DFT results

compound  system  theory  remark  result
amorphous SiO2 surface with an OH density of 4.1 nm⁻²  reaction Ru(chd)(CO)3 → Ru(chd)(CO)2* + CO (Ru(chd)(CO)3 = tricarbonyl(1,3-cyclohexadiene)ruthenium), simulation cell cross-section 1.45 nm²  r2SCAN+rVV10  one patch of a glass that a learned potential made; the slab has a lower form  QTAIM charge of the reacting O atom at the transition state -1.48 e; QTAIM charge of the reacting Ru atom at the transition state 0.82 e; QTAIM charge of the reacting C atom at the transition state 1.16 e
amorphous HfO2 surface with an OH density of 6.7 nm⁻²  reaction O-H* + HfI4 → O-HfI3* + HI at a full inhibitor layer of (dimethylamino)trimethylsilane (bound by SiMe3(NMe2) + H* → SiC3H9* + C2H7N; 2.5 per nm²), simulation cell cross-section 1.19 nm²  r2SCAN+rVV10  one patch of a glass that a learned potential made  QTAIM charge of the reacting O atom at the transition state -1.22 e; QTAIM charge of the reacting H atom at the transition state 0.33 e; QTAIM charge of the reacting Hf atom at the transition state 2.32 e; QTAIM charge of the reacting I atom at the transition state -0.38 e
amorphous Al2O3 with 7.2 OH per nm²  reaction O-H* + MoO2Cl2 → O-MoO2Cl* + HCl at a full inhibitor layer of ethanol (bound by EtOH + OH* → C2H5O* + H2O; 5.4 per nm²), less one molecule per cell,, 1.11 nm² cell  r2SCAN+rVV10  one patch of a glass that a learned potential made; the slab has a lower form  QTAIM charge of the reacting O atom at the transition state -1.47 e; QTAIM charge of the reacting H atom at the transition state 0.49 e; QTAIM charge of the reacting Mo atom at the transition state 2.62 e; QTAIM charge of the reacting Cl atom at the transition state -0.58 e
clean Mo(110)  reaction OH* → O* + H* (ligand's decomposition on a metal; following H2O → OH* + H), periodic surface cell, 1.12 nm²  r2SCAN+rVV10  -  qB(reacting O, TS) -1.14 e; qB(reacting H, TS) 0.21 e
amorphous Ta2O5 surface with an OH density of 4.7 nm⁻²  reaction O-H* + HfCl4 → O-HfCl3* + HCl at a full inhibitor layer of aniline (bound by aniline + OH* → C6H6N* + H2O; 3.9 per nm²), less one molecule per cell,, simulation cell cross-section 1.27 nm²  r2SCAN+rVV10  one patch of a glass that a learned potential made; the slab has a lower form  QTAIM charge of the reacting O atom at the transition state -1.25 e; QTAIM charge of the reacting H atom at the transition state 0.47 e; QTAIM charge of the reacting Hf atom at the transition state 2.47 e; QTAIM charge of the reacting Cl atom at the transition state -0.54 e